crystal; case; functional; remark; shortest Si–O bond length [Å]; longest Si-O bond distance [Å]; distance from surface Si to the bonded O atom of the adsorbate [Å]
dehydrated a-SiO2 (strained, exposed Si sites, 1.4 free OH nm⁻²); "surface Si atom (bonded to 4 O, and to O of the adsorbate; 1.5 Å below the adsorbate-free surface's top heavy atom) beside intact adsorbed EtCOOH, adsorbate coverage of 0.69 per nm²"; r²SCAN+rVV10; "one small patch, and a learned potential made the glass; the surface is metastable, as it has a lower form; at best metastable, as a reacted form is lower"; 1.69; 1.84; 1.76